Task: estimate the DFT (r2SCAN) result for BiSc₂Se (R-3m).
Answer: ΔEf -1.29 eV atom⁻¹

Q: What does DFT (r2SCAN) give for the VZnSF₅ (001) surface (P-1) (Zn-terminated, with 2 F beneath)?
A: The work function is 5.93 eV.

Q: What does DFT (r2SCAN) give for the cubic lanthanum aluminate (210) surface (terminated by a half-occupied layer of LaO, with AlO₂ beneath, from the bulk band edges)?
A: The VBM depth below vacuum is 5.54 eV.

Task: estimate the DFT (r2SCAN) result for the (001) surface of MnFeSi2 (P21) (ending in Fe over Si).
Answer: work function 4.50 eV